Computed values

Q: What does r2SCAN give for an O atom (bonded to 1 In, 1 Ga and 1 Zn at 1.82 to 2.13 Å) in amorphous phase of In-Ga-Zn-O with 2:2:1 cation stoichiometry (sample 2, generated by quenching, no defect introduced) (remark: such values missed their lab check; a learned potential made the glass)?
A: The oxygen-17 quadrupolar coupling C_Q is 5.33 MHz and the asymmetry η_Q of the quadrupole coupling tensor is 0.09.

Task: estimate the r²SCAN + Boltzmann transport result for bcc Mo(111) roughened by a half-monolayer strip of its own atoms between two straight steps (step edges separated by terraces of approximately 11.6 Å, cell area in the surface plane 103 Å²) (remark: this method missed its lab check).
Answer: fraction of drift momentum lost in surface scattering, 1 - p (0 if specular) 0.841, resistivity increase due to surface scattering times film thickness, per surface, for thick films, averaged over the direction of current flow 9.71 μΩ cm nm, surface-scattering resistivity × thickness per surface of a thick film, for transport along the steps in the [101̄] direction 9.75 μΩ cm nm and per-surface coefficient of the 1/thickness term in thick-film resistivity along [12̄1], across the steps 9.67 μΩ cm nm

Q: What does CCSD(T)//ωB97X-D3(BJ) give for the gas-phase DI process e⁻ + PH₂(OH) → 2e⁻ + PH₂⁺ + OH (remark: not checked against measurements)?
A: The 0 K thermochemical threshold energy is 13.54 eV.

Task: estimate the B2GP-PLYP-D3(BJ)//ωB97X-D3(BJ) result for the gas-phase dissociative ionization e⁻ + GeH3(iPr) → GeH3⁺ + iPr + 2 e⁻ (remark: not checked against measurements).
Answer: 0 K thermochemical threshold energy 10.92 eV

Q: What does HSE06 ΔSCF give for an Al atom (bonded to 4 O at 1.75 to 1.80 Å; 2.3 Å into the amorphous Al2O3 from the interface) in a stack of As-terminated GaAs(001) capped with Al₂O₃ (remark: atoms' shifts narrowly missed their lab check; one small model of the interface; the frozen core made Al's shifts 12% off in test molecules)?
A: The ΔE_B(Al 2p) referenced to the average line position inside the a-Al₂O₃ layer is 0.12 eV.

Task: estimate the HSE06 result for Li on Ga's site next to a vacancy of N in wurtzite GaN [P63mc] (net spin 1 μB at charge 0 and 0 μB at charge -1, in a metastable form at charge -1) (remark: one charge is never the lowest (negative U); such barriers missed their lab check, and real ones can be far lower).
Answer: height of the crossing point above the initial-state minimum in the configuration coordinate diagram, electron capture at q = 0 0.23 eV, ΔE_b for e⁻ capture (Marcus), initial charge state 0 0.28 eV and Marcus barrier for hole capture in charge state -1 0.02 eV

Task: estimate the r²SCAN+rVV10 result for a 2-atom Ag cluster on graphene (lowest form found, unreacted with the surface) (remark: this method missed its lab check).
Answer: energy released per atom when isolated adatoms aggregate into the cluster (positive if exothermic) 0.89 eV, adatom detachment energy (one atom, final state an isolated adatom) 1.78 eV, per-atom energy with the bulk metal as zero 2.01 eV and average energy per atom needed to remove all atoms of the cluster from the surface to vacuum as free atoms 1.16 eV

Q: What does r²SCAN+rVV10 give for the reaction Si-N + H2 → Si-H + H-N of one molecule with one Si-N bond in amorphous SiOCN with 11% H (modelled as Si40O40N18C10H14) (at one 1.73 Å bond picked for a low transition state, with the attacked Si bonded to 2 O, 1 N and 1 C, and the leaving N to 3 Si at angles of 107° and 135° to the bond) (remark: not checked against measurements; the glass is a bond-switching model)?
A: The encounter complex energy relative to the infinitely separated molecule and glass is -0.12 eV.

Task: estimate the HSE06-D3(BJ)//r²SCAN+rVV10 result for an inhibitor layer of butylphosphonic acid (bound by BuPO3H2 + OH* → PC4H10O3* + H2O) on amorphous SiO2 with 4.1 OH per nm² (1.45 nm² cell) (remark: r2SCAN+rVV10 missed its lab check on layers' densities and losses; one patch of a glass that a learned potential made; the reference surface relaxed to a lower form; the slab has a lower form).
Answer: saturation coverage θ_sat (filled until no sites remain or further molecules gain over 0.6 eV less than the first) 3.4 molecules per nm²

Q: What does LAK on r²SCAN geometries give for an O atom (bonded to 4 In; 3.18 Å from the defect) at an O vacancy holding two H (charge +2; as one H on metal and a hydroxyl; the missing O was bonded to 2 In and 2 Zn; nearest metals In at 1.9 Å, In at 2.1 Å, Zn at 2.4 Å, Zn at 3.1 Å and Ga at 3.6 Å) in a-InGaZnO₄ at a low density of 5.53 g/cm³ (remark: such values missed their lab check; a learned potential made the glass)?
A: The oxygen-17 quadrupolar coupling C_Q is 1.93 MHz.

Q: What does ωB97M-V//ωB97X-D3(BJ) give for the ionizing electron–P(SH)₃ collision producing P(SH)₂ + SH⁺ + 2e in the gas phase (remark: not checked against measurements)?
A: The 0 K thermochemical threshold energy is 13.01 eV.

Q: What does ωB97M-V/SMD//B3LYP-D4 give for the aqueous oxidation of the Si-H bond of Si-H at a corner of a ten-atom cage cut from silicon and capped with H, as on a (111) face (a cluster model of silicon) by H2O2 (extra explicit H2O: 3, etchant: 1 mol/L, reaction type: multistep oxidation) (remark: this method missed its lab check)?
A: The ΔG‡ component at 25 °C from the electronic energy in vacuum is 64.7 kJ/mol, the contribution of implicit solvation to the free energy of activation at 25 °C is 32.9 kJ/mol, the ΔZPE‡ at 25 °C is -4.8 kJ/mol, the thermal correction to ΔH‡ at 25 °C (ZPE not included) is 1.7 kJ/mol and the −TΔS‡ at 25 °C is 51.0 kJ/mol.